1. α-Al₂O₃, Ca-on-Al substitution, charge +2, spin 3/2, about C3 symmetry, nucleus: Al with 6 O at 1.80 to 2.04 Å, 2.0 Å from the atom with the most spin, mean of 3 alike: PBEsol on HSE06 geometries (remark: the ground state is unsure; the isotropic part lacks core polarization) ²⁷Al isotropic hyperfine coupling constant -4.37 MHz, b(²⁷Al) = (A∥ − A_iso)/2 -0.22 MHz
2. aluminum nitride AlN, Zn-on-Al substitution complexed with an Y-on-Al substitution, charge +1, spin 1, about C1 symmetry, nucleus: Al with 4 N at 1.85 to 1.88 Å, 1.87 Å from the atom with the most spin: HSE (remark: the isotropic part lacks core polarization) ²⁷Al isotropic hyperfine coupling constant -12.6 MHz, b(²⁷Al) = (A∥ − A_iso)/2 0.42 MHz